- Pb6STe5 [C2/m], (010) biaxial strain, ε = +2%: GLLB-SC hole mass (harmonic mean over directions) 0.182 m_e
- K3SeF [Pm-3m], keeping the K3TeF lattice: WC hole mass (harmonic mean over directions) 0.877 m_e